- AuCuSn₂(11-20) slab (R-3, rhombohedral), film thickness 7.3 Å: r2SCAN meta-GGA mean nearest-neighbor separation 2.601 Å, film thickness measured between the outermost atomic centers 5.836 Å, closest atom–atom distance 2.468 Å
- Fe₂Pt₃(010) slab (Fdd2, orthorhombic), film thickness 6.5 Å: GGA-PBEsol mean nearest-neighbor separation 2.515 Å, film thickness measured between the outermost atomic centers 5.195 Å, closest atom–atom distance 2.485 Å
- TaW₃(100) slab (Immm, orthorhombic), film thickness 9.5 Å: r2SCAN meta-GGA mean nearest-neighbor separation 2.638 Å, film thickness measured between the outermost atomic centers 8.085 Å, closest atom–atom distance 2.476 Å
- Zn₆S₅Se(100) slab (C2, monoclinic), film thickness 17.2 Å: HSE06 hybrid DFT mean nearest-neighbor separation 2.328 Å, film thickness measured between the outermost atomic centers 15.72 Å, closest atom–atom distance 2.265 Å
- Si₂CGe(110) slab (Fmm2, orthorhombic), film thickness 13.0 Å: r2SCAN meta-GGA mean nearest-neighbor separation 1.906 Å, film thickness measured between the outermost atomic centers 11.66 Å, closest atom–atom distance 1.774 Å
- CuBSSe (Cc), (010) surface, 7.2 Å film: HSE06 hybrid DFT mean nearest-neighbor separation 2.039 Å, film thickness measured between the outermost atomic centers 6.615 Å, closest atom–atom distance 1.877 Å
- RbBaBr₃(100) slab (Pmmn, orthorhombic), film thickness 4.9 Å: HSE06 hybrid DFT mean nearest-neighbor separation 3.138 Å, film thickness measured between the outermost atomic centers 3.555 Å, closest atom–atom distance 3.091 Å
- YBO₂Se(100) slab (Cmc2₁, orthorhombic), film thickness 11.2 Å: HSE06 hybrid DFT mean nearest-neighbor separation 1.811 Å, film thickness measured between the outermost atomic centers 8.910 Å, closest atom–atom distance 1.318 Å
- Co₄Pt₄Ni(110) slab (I4/mmm, tetragonal), film thickness 11.2 Å: GGA-PBEsol mean nearest-neighbor separation 2.537 Å, film thickness measured between the outermost atomic centers 9.460 Å, closest atom–atom distance 2.405 Å
- SrInP(100) slab (Pnma, orthorhombic), film thickness 14.8 Å: r2SCAN meta-GGA mean nearest-neighbor separation 2.691 Å, film thickness measured between the outermost atomic centers 13.24 Å, closest atom–atom distance 2.442 Å
- Ag2HgGeSe4 (I-42m), (100) surface, 11.8 Å film: r2SCAN meta-GGA mean nearest-neighbor separation 2.446 Å, film thickness measured between the outermost atomic centers 12.03 Å, closest atom–atom distance 2.301 Å
- RhSbS(001) slab (P2₁3, cubic), film thickness 9.0 Å: HSE06 hybrid DFT mean nearest-neighbor separation 2.385 Å, film thickness measured between the outermost atomic centers 7.491 Å, closest atom–atom distance 2.251 Å
- Sc₆NiZn₅(010) slab (Cmmm, orthorhombic), film thickness 6.9 Å: r2SCAN meta-GGA mean nearest-neighbor separation 2.807 Å, film thickness measured between the outermost atomic centers 4.732 Å, closest atom–atom distance 2.786 Å
- TiVO4 (Imm2), (010) surface, 5.6 Å film: GGA-PBEsol mean nearest-neighbor separation 1.830 Å, film thickness measured between the outermost atomic centers 4.539 Å, closest atom–atom distance 1.735 Å
- PdAsO₄(110) slab (I4₁md, tetragonal), film thickness 9.2 Å: r2SCAN meta-GGA mean nearest-neighbor separation 1.810 Å, film thickness measured between the outermost atomic centers 8.868 Å, closest atom–atom distance 1.713 Å
- Hf₄AuGeN₂(11-20) slab (P-6m2, hexagonal), film thickness 4.8 Å: r2SCAN meta-GGA mean nearest-neighbor separation 2.284 Å, film thickness measured between the outermost atomic centers 3.773 Å, closest atom–atom distance 2.061 Å
- Ta₂Si(100) slab (Pnma, orthorhombic), film thickness 16.8 Å: r2SCAN meta-GGA mean nearest-neighbor separation 2.564 Å, film thickness measured between the outermost atomic centers 15.61 Å, closest atom–atom distance 2.475 Å
- Rh2Pt (P-3m1), (0001) surface, 19.9 Å film: r2SCAN meta-GGA mean nearest-neighbor separation 2.688 Å, film thickness measured between the outermost atomic centers 17.72 Å, closest atom–atom distance 2.654 Å
- RaCoO₆At(11-20) slab (P312, trigonal), film thickness 5.2 Å: HSE06 hybrid DFT mean nearest-neighbor separation 1.879 Å, film thickness measured between the outermost atomic centers 4.482 Å, closest atom–atom distance 1.624 Å
- Ir₂CoPt(110) slab (P4mm, tetragonal), film thickness 3.8 Å: GGA-PBEsol mean nearest-neighbor separation 2.481 Å, film thickness measured between the outermost atomic centers 1.925 Å, closest atom–atom distance 2.430 Å
- Ca₄GeS₅, film, in (100) orientation,, around 9 Å in thickness, indices relative to the ordered structure's axes, outermost Ca exchanged for Pb: GGA-PBEsol mean nearest-neighbor separation 2.615 Å, distance between the outermost atomic planes 7.870 Å, nearest-neighbor distance between a substituted site and the rest of the film 2.772 Å
- Ti₂Co₂NiSi₄(11-20) slab (P-3m1, trigonal), film thickness 5.7 Å: r2SCAN meta-GGA mean nearest-neighbor separation 2.261 Å, film thickness measured between the outermost atomic centers 3.865 Å, closest atom–atom distance 2.223 Å
- MnGa2O4 (C2/m), (010) surface, 6.0 Å film: HSE06 hybrid DFT (remark: not the ground state) mean nearest-neighbor separation 1.866 Å, film thickness measured between the outermost atomic centers 5.145 Å, closest atom–atom distance 1.774 Å
- Y₈FeGa₂(110) slab (C2/m, monoclinic), film thickness 4.8 Å: r2SCAN meta-GGA mean nearest-neighbor separation 2.744 Å, film thickness measured between the outermost atomic centers 4.124 Å, closest atom–atom distance 2.531 Å